First-principles data

With LDA, we obtain for SiSSe (P3m1) a reciprocal of the direction-averaged inverse hole effective mass of 0.513 m_0, a G_Hill of 31.30 GPa, a modulus of elasticity (Hill average) of 76.38 GPa, an elastic tensor component C11 of 192.7 GPa and an elastic tensor component C12 of 44.94 GPa.

With rev-vdW-DF2, we obtain for Na6Cl5Br (Cmmm) a reciprocal of the direction-averaged inverse hole effective mass of 1.322 m_0.